Computed values

[r2SCAN] TaN [P-62m], S migration by the interstitial mechanism, at rest S takes a site of N and pushes that atom out, at the highest saddle for diffusion in three dimensions, S next to 5 Ta and 4 N, host N displaced off the lattice sites: S Bader charge = -1.07 e, sulfur atomic volume V from Bader partitioning = 14.0 Å^3
[r2SCAN] molybdenite (molybdenum disulphide) [P6_3/mmc, No. 194], pair made of a hydrogen interstitial defect and a tantalum substitutional on molybdenum, 2H, expt. lattice, 0 charge state: average net Bader charge of 4 sulfur atoms at a distance of 2.3 Å from the defect centre = -0.68 e, average net Bader charge of 2 molybdenum atoms at a distance of 2.4 Å from the defect centre = 1.31 e, 2-atom average QTAIM charge for the lower-valued of 2 kinds of S site 3.2 Å from the defect centre = -0.71 e, average Bader charge of 2 S atoms 3.2 Å from the defect center (higher-valued of 2 types at that distance) = -0.59 e, average net Bader charge of 2 molybdenum atoms at a distance of 3.3 Å from the defect centre = 1.23 e, average net Bader charge of 2 molybdenum atoms at a distance of 4.0 Å from the defect centre = 1.22 e